Computed values

[r2SCAN] Sr2PaN3 [C2/m]: energy of formation = -1.50 eV/atom
[r²SCAN+rVV10] HgCd3TeSe3 [R3m]: energy of formation = -0.55 eV/atom